Calculated properties

formula  symmetry  case  method  result
β-cobalt monoaluminide(1 1 0) surface  -  12.0 Å film  PBE  density of states N(E) averaged over approximately EF ± 0.2 eV 0.499 states/eV per atom
PtAgCu2  Pmm2  -  PBEsol  density of states N(E) averaged over approximately EF ± 0.2 eV 0.359 states/eV per atom; average band velocity magnitude at EF 6.815 10⁵ m/s; polycrystalline shear modulus in the Voigt-Reuss-Hill approximation 44.23 GPa; VRH Young's modulus 122.4 GPa; Hill-averaged Poisson ratio 0.384; longitudinal wave speed cL in a polycrystal 4.240 km s⁻¹